When Cs2 H4 Pd1 (P42/mnm, No. 136) is calculated with r²SCAN+rVV10 shifted to the HSE06 gap, the zero-frequency electronic refractive index is 1.75, the high-frequency dielectric constant ε∞ is 3.06, the real refractive index (589 nm) is 1.80, the zero-frequency electronic birefringence Δn(0) is 0.021, the birefringence at 589 nm is 0.021 and the Abbe number is 21.
We ran r²SCAN+rVV10 shifted to the HSE06 gap on K1 Na2 Sb1 Se4 (I-42m, No. 121) and found that its zero-frequency electronic refractive index is 2.17, its high-frequency dielectric constant ε∞ is 4.71, its real refractive index (589 nm) is 2.33, its zero-frequency electronic birefringence Δn(0) is 0.056, its birefringence at 589 nm is 0.062 and its absorption threshold for vertical transitions at α = 1 μm⁻¹ is 2.94 eV.
When Ba2 Ga1 Mn1 S5 (Cmc21, No. 36) is calculated with r²SCAN+rVV10 shifted to the HSE06 gap, the zero-frequency electronic refractive index is 2.53, the high-frequency dielectric constant ε∞ is 6.39, the real refractive index (589 nm) is 2.64, the zero-frequency electronic birefringence Δn(0) is 0.191, the birefringence at 589 nm is 0.094 and the absorption threshold for vertical transitions at α = 1 μm⁻¹ is 0.81 eV.
We ran r²SCAN shifted to the HSE06 gap on Al1 K1 P2 S7 (C2, No. 5) and found that its zero-frequency electronic refractive index is 2.17, its high-frequency dielectric constant ε∞ is 4.72, its real refractive index (589 nm) is 2.26, its zero-frequency electronic birefringence Δn(0) is 0.144, its birefringence at 589 nm is 0.178 and its Abbe number is 18.
We ran r²SCAN+U shifted to the HSE06 gap on PbVF5 (I4/m) and found that its zero-frequency electronic refractive index is 1.67, its high-frequency dielectric constant ε∞ is 2.79, its real refractive index (589 nm) is 1.70, its zero-frequency electronic birefringence Δn(0) is 0.029, its birefringence at 589 nm is 0.042 and its Abbe number is 37.
We ran r²SCAN+rVV10 shifted to the HSE06 gap on Br8 Na1 Rb4 Tl3 (R-3m, No. 166) and found that its zero-frequency electronic refractive index is 1.82, its high-frequency dielectric constant ε∞ is 3.31, its real refractive index (589 nm) is 1.87, its zero-frequency electronic birefringence Δn(0) is 0.017, its birefringence at 589 nm is 0.019 and its Abbe number is 23.
When huntite-type GdAl3(BO3)4 is calculated with r²SCAN shifted to the HSE06 gap, the zero-frequency electronic refractive index is 1.68, the high-frequency dielectric constant ε∞ is 2.81, the real refractive index (589 nm) is 1.69, the zero-frequency electronic birefringence Δn(0) is 0.054, the birefringence at 589 nm is 0.055 and the Abbe number is 99.
We ran r²SCAN shifted to the HSE06 gap on La2 Np1 O6 (C2/m, No. 12) and found that its zero-frequency electronic refractive index is 2.26, its high-frequency dielectric constant ε∞ is 5.10, its real refractive index (589 nm) is 2.42, its zero-frequency electronic birefringence Δn(0) is 0.278, its birefringence at 589 nm is 0.465 and its absorption threshold for vertical transitions at α = 1 μm⁻¹ is 2.43 eV.